According to HSE06 hybrid DFT, Cd3BeS2Te2 in Pm (+1.5% biaxial strain in the (001) plane) has a longest Te bond length in the first coordination shell of 2.908 angstrom and a strain component in the direction normal to (001) of -1.049 %.